Simulation summary

1. NaLi3B2F10 (C2/m): r²SCAN (remark: without LO-TO splitting) highest phonon wavenumber at q = 0 (without LO–TO splitting) 1095 1/cm
2. Na1 Rb1 S4 Sc2 (P-6m2): HLE17 CBM effective mass 1.05 mₑ
3. As4 Ta1 Y4 Zr3 (C2/m): LAK density of states within about 0.4 eV of the Fermi energy 0.753 states/eV per atom
4. Ir1 Mg1 Zn2 (Fm-3m): PET-OMAD-S (machine-learned potential) formation energy -0.3 eV atom⁻¹
5. K1 Nb1 Te2 (P-6m2): r²SCAN theoretical lowest direct bandgap 0.798 eV
6. SrPt3Zn2 (P6/mmm): r²SCAN+rVV10 density of states within about 0.2 eV of the Fermi energy 0.334 states/eV per atom
7. Cd1 Mg1 S3 Zn1 (R3m): HISS theoretical Eg 3.4 eV
8. CsPtO6I (P312): GGA-PBEsol (remark: doubtful: two programs disagree under PBEsol) hole effective mass (harmonic mean over directions) 5.915 mₑ
9. Ge1 Sc2 Te4 (R-3m), +1% biaxial strain in the (0001) plane: rVV10 cell volume per atom 30 Å^3/atom
10. Al1 Ga1 P1 Sb1 (Pmm2), +1% biaxial strain in the (010) plane: r²SCAN (remark: without LO-TO splitting) highest phonon wavenumber at q = 0 (without LO–TO splitting) 393 1/cm
11. Al1 N2 Sc1 (R-3m), at 4 GPa: HSE06+BSE RI at 589 nm (incl. excitons) 2.838
12. Ge5Si3 (Cm), +2% biaxial strain in the (010) plane: r²SCAN cell volume per atom 22 Å^3/atom
13. Au1 In1 Zr1 (F-43m), on the lattice of TiAuIn: GW (G0W0@HSE06) theoretical Eg 0.8 eV
14. Cd3 S2 Se4 Sn3 (P-3m1), on the lattice of Pb3Sn3S2Se4: GGA-PBEsol theoretical Eg 0.0 eV
15. Ag5Cu (Pmmm): GGA-PBEsol density of states within about 0.2 eV of the Fermi energy 0.267 states/eV per atom, direction-averaged ωp 8.765 eV, ρ × λ (directional average) 8.443 10⁻¹⁶ Ω m²
16. scandium orthotantalate (ScTaO4) (C2/c): HSE lattice parameter a 6.754 angstrom, unit-cell parameter b 10.63 angstrom, c-axis lattice parameter 4.918 angstrom, mass density 7.297 g/cm³, average distance from each atom to its closest neighbor 1.936 angstrom, lattice parameter β (conventional cell) 131.6 °